Computed values

compound	symmetry	method	result
TlPb$_2$Cl$_7$	C2/m, monoclinic	r²SCAN with spin-orbit coupling	spin splitting at the top of the valence band with the r2SCAN meta-GGA 0.000 meV; α$_R$ (VBM, r2SCAN) 0.00 eV Å; r2SCAN spin splitting at the conduction band minimum 0.000 meV; α$_R$ (CBM, r2SCAN) 0.00 eV Å; valence-band-edge valley splitting calculated with r²SCAN 0.000 meV
Sc$_4$O$_4$SeS	P$\bar{3}$m1, trigonal	r²SCAN with spin-orbit coupling	spin splitting at the top of the valence band with the r2SCAN meta-GGA 0.000 meV; α$_R$ (VBM, r2SCAN) 0.00 eV Å; r2SCAN spin splitting at the conduction band minimum 0.000 meV; α$_R$ (CBM, r2SCAN) 0.00 eV Å; valence-band-edge valley splitting calculated with r²SCAN 0.000 meV
Be$_3$ZnPo$_2$Te$_2$	Pm, monoclinic	r²SCAN with spin-orbit coupling	spin splitting at the top of the valence band with the r2SCAN meta-GGA 21 meV; α$_R$ (VBM, r2SCAN) 0.87 eV Å; fraction of the valence-band-edge spin texture along a single axis (r2SCAN) 98 %; overall single-axis fraction of the VBM spin texture (r2SCAN) 95 %; r2SCAN spin splitting at the conduction band minimum 3 meV
Ba2H2Te	I4/mmm	r²SCAN with spin-orbit coupling	spin splitting at the top of the valence band with the r2SCAN meta-GGA 0.000 meV; α$_R$ (VBM, r2SCAN) 0.00 eV Å; r2SCAN spin splitting at the conduction band minimum 0.000 meV; α$_R$ (CBM, r2SCAN) 0.00 eV Å; valence-band-edge valley splitting calculated with r²SCAN 0.000 meV